r2SCAN meta-GGA predicts that monoclinic NbMgLaCaO₆ (#8) has a Nb–O nearest-neighbor distance of 1.97 Å, a Mg–O nearest-neighbor distance of 2.05 Å, a La–O nearest-neighbor distance of 2.34 Å and a Ca–O nearest-neighbor distance of 2.35 Å.
r2SCAN+U gives triclinic CdNiTe₂O₆ (#1) a Te–O nearest-neighbor distance of 1.89 Å, a Ni–O nearest-neighbor distance of 2.07 Å and a Cd–O nearest-neighbor distance of 2.23 Å.
r2SCAN meta-GGA gives tetragonal Pt₂Pd₄Mg₂P (#139) a Pt–P nearest-neighbor distance of 2.20 Å, a Pd–P nearest-neighbor distance of 2.21 Å and a Mg–Pt nearest-neighbor distance of 2.94 Å.
r2SCAN meta-GGA predicts that tetragonal InMn₄Zr₅ (#123) has a Zr–Mn nearest-neighbor distance of 2.93 Å and a NN In–In separation of 3.10 Å.
r2SCAN meta-GGA predicts that rhombohedral Al₂AgMgSc₄ (#166) has a Sc–Ag nearest-neighbor distance of 2.89 Å, a Sc–Al nearest-neighbor distance of 2.92 Å and a Sc–Mg nearest-neighbor distance of 3.01 Å.
r2SCAN meta-GGA gives orthorhombic In₂Pd₈P (#71) a Pd–P nearest-neighbor distance of 2.28 Å, a Pd–In nearest-neighbor distance of 2.76 Å and a NN Pd–Pd separation of 2.77 Å.
r2SCAN meta-GGA predicts that Ta2NbW5 (I4/mmm) has a Nb–W nearest-neighbor distance of 2.77 Å, a NN W–W separation of 2.77 Å and a Ta–W nearest-neighbor distance of 2.79 Å.
r2SCAN meta-GGA gives Cm3Os2O10 (P-1) an Os–O nearest-neighbor distance of 1.88 Å and a dNN(Cm–O) of 2.33 Å.
r2SCAN meta-GGA gives Y8BSe3S4 (R-3m) an Y–B nearest-neighbor distance of 2.61 Å, an Y–S nearest-neighbor distance of 2.74 Å and an Y–Se nearest-neighbor distance of 2.87 Å.
r2SCAN meta-GGA gives LaPdGa2Ge (Imm2) a Ga–Ge nearest-neighbor distance of 2.52 Å, a NN Ga–Ga separation of 2.54 Å, a Pd–Ga nearest-neighbor distance of 2.55 Å and a La–Ge nearest-neighbor distance of 3.26 Å.
r2SCAN meta-GGA gives trigonal GaCd₂Ca₃ (#164) a Ca–Cd nearest-neighbor distance of 3.23 Å and a Ca–Ga nearest-neighbor distance of 3.23 Å.
r2SCAN meta-GGA gives tetragonal Au₂V₂Ta (#139) a Ta–V nearest-neighbor distance of 2.74 Å and a V–Au nearest-neighbor distance of 2.75 Å.